First-principles data

r2SCAN predicts that an In atom (bonded to 5 O at 2.04 to 2.28 Å) in amorphous InGaZnO4 quenched at 3 K/ps (quenched structure 5, no defects) (remark: such values missed their lab check, which had only other elements; a learned potential made the glass) has a C_Q(¹¹⁵In) of -224 MHz and an EFG asymmetry parameter η of 0.77.